Within r²SCAN, Sr2CrN3 (strontium chromium nitride) in P-1, triclinic (P = 6 GPa) is found to have a mean electron effective mass of 1.27 m_e.